DFT results

Task: estimate the DFT (r2SCAN) result for a (001) slab of RuV₃ (space group Cmcm) (6.3 Å film).
Answer: surface energy 3.12 J/m2

Q: What does DFT-LDA give for a (100) slab of BaGe₂NiRu (space group I4̄m2) (6.1 Å film) (remark: doubtful: it includes the strain energy of another functional's geometry)?
A: The surface energy is 1.48 J/m2.

Task: estimate the hybrid DFT (HSE06) result for a (101) slab of Ca₃Ga₂O₆ (space group I4/mmm) (11.1 Å film).
Answer: surface energy 0.75 J/m2

Task: estimate the DFT-LDA result for the (111) surface of Co (space group Fm-3m) (10.0 Å film).
Answer: surface energy 2.73 J/m2
In the lab, Co (Fm-3m) shows a mean surface energy of 2.282 J/m² (high temperature, near melting point).

Task: estimate the r2SCAN+SOC result for a (112̄0) slab of Cu₂PtRh (space group R3m) (8.0 Å film) (remark: doubtful: it includes the strain energy of another functional's geometry).
Answer: surface energy 2.09 J/m2

Task: estimate the hybrid DFT (HSE06) result for the (010) surface of La2CuSi2 (space group C2/m) (4.2 Å film) (remark: doubtful: it includes the strain energy of another functional's geometry).
Answer: surface energy 1.14 J/m2

Task: estimate the DFT (r2SCAN) result for a (112̄0) slab of La₂O₆U (space group P3̄m1) (7.8 Å film).
Answer: surface energy 0.99 J/m2

Task: estimate the DFT-LDA result for a (001) slab of Al₂CTa₃ (space group P4₁32) (8.8 Å film) (remark: doubtful: it includes the strain energy of another functional's geometry).
Answer: surface energy 3.34 J/m2

Task: estimate the optB86b-vdW result for a (101̄0) slab of CuGaLa (space group P6̄2m) (18.2 Å film) (remark: doubtful: it includes the strain energy of another functional's geometry).
Answer: surface energy 1.23 J/m2

Task: estimate the r2SCAN+D3(BJ)-ATM+SOC result for a (110) slab of GeLaRh (space group I4₁md) (12.2 Å film) (remark: doubtful: it includes the strain energy of another functional's geometry).
Answer: surface energy 1.28 J/m2

Task: estimate the DFT (PBEsol) result for a (101) slab of N₂SbU₂ (space group I4/mmm) (7.3 Å film).
Answer: surface energy 1.45 J/m2

Q: What does hybrid DFT (HSE06) give for a (110) slab of Au₅Ta (space group P4/mmm) (8.2 Å film) (remark: doubtful: it includes the strain energy of another functional's geometry)?
A: The surface energy is 1.35 J/m2.

Q: What does DFT (r2SCAN) give for a (110) slab of F₆K₂NaZn (space group Fm3̄m) (11.7 Å film)?
A: The surface energy is 0.47 J/m2.

Q: What does vdW-DF3-opt1 give for a (100) slab of MoPt₂ (space group Immm) (9.6 Å film) (remark: doubtful: it includes the strain energy of another functional's geometry)?
A: The surface energy is 2.69 J/m2.

Task: estimate the vdW-DF3-opt2 result for a (100) slab of Ir₃Zn (space group I4/mmm) (9.6 Å film) (remark: doubtful: it includes the strain energy of another functional's geometry).
Answer: surface energy 2.80 J/m2

Task: estimate the DFT (PBEsol) result for a (100) slab of AlGe₂Pt₇ (space group I4/mmm) (7.9 Å film).
Answer: surface energy 1.72 J/m2